Calculated properties

- monoclinic HfO₂, Liᵢ-La_Hf, charge +1, spin 1/2, about C1 symmetry: r2SCAN on HSE06 geometries net spin on all the Hf atoms -0.03 electrons, net spin on all the La atoms 0.01 electrons, net spin on all the Li atoms 0.00 electrons, net spin on all the O atoms 1.02 electrons